Computed values

When Co at the coincidence interface of Cu(111) with two sheets of 2H-MoS2 (one solute atom per 1.04 nm², matched at 19:12 surface cells, rotated by 6.6°, MoS2 strained by -0.2% and -0.2%) is calculated with rev-vdW-DF2 (remark: not checked against measurements; an idealized interface, with no sites tried inside the MoS2), the segregation energy from a substitutional site in bulk Cu (negative if bound) (most stable site) is -0.32 eV.
When As segregated at the Σ5 (310)[001] symmetric tilt grain boundary in fcc Cu (substituting for Cu 1.1 Å from the boundary plane, one solute atom per 0.81 nm²) is calculated with r²SCAN (remark: this method missed its lab check), the segregation energy from a substitutional site in bulk Cu (negative if bound) is -0.65 eV.
We ran r²SCAN on tin segregated at the Cu(111)∥W(110) coincidence interface (one solute atom per 1.11 nm², matched at 10:8 surface cells, rotated by 5.3°, W strained by -0.3% and -2.3%) (remark: not checked against measurements; an idealized interface, with no sites tried inside the W) and found that its segregation energy from a substitutional site in bulk Cu (negative if bound) (most stable site) is -0.24 eV.
When Ar at the coincidence interface of Cu(111) with β-Si3N4(0001) (one solute atom per 0.50 nm², matched at 9:1 surface cells, rotated by 0°, Si3N4 strained by -0.3% and -0.3%) is calculated with GGA-PBEsol (remark: not checked against measurements; an idealized interface, with no sites tried inside the Si3N4), the segregation energy from a substitutional site in bulk Cu (negative if bound) (most stable site) is -2.15 eV.
We ran r²SCAN on gold at the coincidence-lattice interface of copper (111) with the nitrogen-terminated (0001) face of WC-type TaN (one solute atom per 0.66 nm², matched at 4:3 surface cells, rotated by 30°, TaN strained by -0.6% and -0.6%) (remark: not checked against measurements; an idealized interface, with no sites tried inside the TaN) and found that its segregation energy from a substitutional site in bulk Cu (negative if bound) (most stable site) is -0.02 eV.
When zinc segregated at the Cu(111)∥Ti(0001) coincidence interface (one solute atom per 0.66 nm², matched at 4:3 surface cells, rotated by 30°, Ti strained by -0.6% and -0.6%) is calculated with GGA-PBEsol (remark: not checked against measurements; an idealized interface, with no sites tried inside the Ti), the segregation energy from a substitutional site in bulk Cu (negative if bound) (most stable site) is -0.02 eV.
We ran r²SCAN on Zr at the coincidence-site interface joining Cu(001) to TiN(001) (substituting for Cu 0.8 Å from the interface plane, one solute atom per 0.83 nm², matched at 13:9 surface cells, rotated by 33.7°, TiN strained by 1.5% and 1.5%) (remark: not checked against measurements; an idealized interface, with no sites tried inside the TiN) and found that its segregation energy from a substitutional site in bulk Cu (negative if bound) is -1.30 eV.